Calculated properties

crystal, system, theory, remark, "vacuum level offset between the modified and unmodified surfaces (modified minus unmodified), referenced to the bulk-like region of the slab [eV]"
"α-quartz SiO₂(0001) with 9.7 nm⁻² geminal silanols, after Cl substitution of 9.7 nm⁻² OH", 1.44 nm^2 surface supercell, HSE06//r2SCAN+rVV10, "a rebuilt layer, which a real surface needn't reach", 0.45